Simulation summary

r²SCAN+rVV10 shifted to the HSE06 gap run on triclinic (C4H8N10)Cl2·2H2O (P-1, triclinic) finished: real part of the refractive index at 589 nm with the electric field 33° off the b axis = 1.53, refractive index at 589 nm for light polarized at 37° to a = 1.82, n (λ = 589 nm, E at 25° to c) = 2.06